Computed values

orthorhombic BaO₄S [Pnma, #62]
functional: HSE06
computed band-gap energy: 8.06 eV

orthorhombic F₆PbZr [Pmma, #51]
functional: HSE06
computed band-gap energy: 5.78 eV

triclinic Cl₄Hg₃Zn [P1̄, #2]
functional: HSE06
computed band-gap energy: 2.53 eV

TiMnFeSi [F-43m]
functional: r2SCAN
computed band-gap energy: 0.00 eV

YSeF [P21/m]
functional: r2SCANh
computed band-gap energy: 3.17 eV

rhombohedral Bi₂SnTe₄ [R3̄m, #166]
functional: HSE06
computed band-gap energy: 0.86 eV

LiAl3P2Se2 [P-4m2]
functional: HSE06
computed band-gap energy: 2.69 eV

rhombohedral Rb₂ScSe₄Sm [R3̄m, #166]
functional: HSE06
remark: 4f levels left out
computed band-gap energy: 2.42 eV

trigonal Ag₂BaS₂ [P3̄m1, #164]
functional: HSE06
computed band-gap energy: 1.96 eV

CsCaFeTe3 [Cmcm]
functional: r2SCAN+rVV10
computed band-gap energy: 1.10 eV

orthorhombic NaClO4 [Cmcm]
functional: HSE06
computed band-gap energy: 7.88 eV

hexagonal ClMg₂N [P6₃/mmc, #194]
functional: HSE06
computed band-gap energy: 3.65 eV

YAs2P3 [P21/m]
functional: HSE06
computed band-gap energy: 0.54 eV

hexagonal Cl₃CsSc [P6₃/mmc, #194]
functional: HSE06
computed band-gap energy: 0.93 eV

orthorhombic AlHO₂ [Pmn2₁, #31]
functional: HSE06+D3
computed band-gap energy: 8.17 eV

tetragonal BaF₄Sn
functional: HSE06
computed band-gap energy: 4.40 eV

rhombohedral F₆RbTa [R3̄m, #166]
functional: HSE06
computed band-gap energy: 8.44 eV

tetragonal B₂C₂Th [P4/mbm, #127]
functional: r2SCAN
computed band-gap energy: 0.00 eV

tetragonal AsBa₄F₁₁ [I4, #79]
functional: HSE06
computed band-gap energy: 6.36 eV

monoclinic Li₂O₃Sn [C2/c, #15]
functional: r2SCAN+U
computed band-gap energy: 3.50 eV

BiIrTe [P213]
functional: HSE06
computed band-gap energy: 1.02 eV

orthorhombic Be₂GeNa₂Se [Pmm2, #25]
functional: HSE06
computed band-gap energy: 0.00 eV

cubic FeNNi₃ [Pm3̄m, #221]
functional: r2SCAN
computed band-gap energy: 0.00 eV

orthorhombic LiSbSr [Pnma, #62]
functional: HSE06
computed band-gap energy: 1.21 eV